Formula & Space group & System & Method & Remark & DOS near EF (about ±0.4 eV) [states/eV per atom] \\
\hline
Ga2PdLi & Fm-3m & Au-for-Pd substitution (AuPd), 1-in-8 replacement & LDA (VWN) & doubtful: the k-mesh, or the interpolation on it, may be too coarse & 0.243 \\
Pt4Ru & I4/mmm & - & PBE & - & 1.288 \\